Simulation summary

r2SCAN gives RbNH₂SO₃ (space group Pbca, No. 61) an E<sub>form</sub> of -1.2 eV per atom.
r²SCAN+rVV10 gives Sc<sub>2</sub>CCl (space group P6<sub>3</sub>/mmc) an E<sub>form</sub> of -1.4 eV per atom.